formula & space group & system & method & remark & result \\
\hline
monoclinic Pb7Se5Te2 & C2/m & neutral vacancy on the Se sublattice (site 3 of 3), 42-atom simulation cell, with respect to the elemental phases & hybrid DFT (HSE06) & doubtful: it includes the strain energy of another functional's geometry & formation energy 2.45 eV \\
hexagonal Ti5Si3 & P6_3/mcm & Rh incorporated on the Ti sublattice (8-fold site), on 1 of 20 sublattice sites & DFT (PBEsol) & - & substitution energy 0.03 eV \\
YFe6Si6 & P6/mmm & (10-11) surface, 7.4 Å film & r²SCAN+rVV10 & - & net magnetic moment 1.03 μB/atom \\
Na4RuH6 & R-3c & - & hybrid DFT (HSE06) & - & calculated widest gap near the Fermi level 3.411 eV; calculated gap between filled and empty levels 3.411 eV \\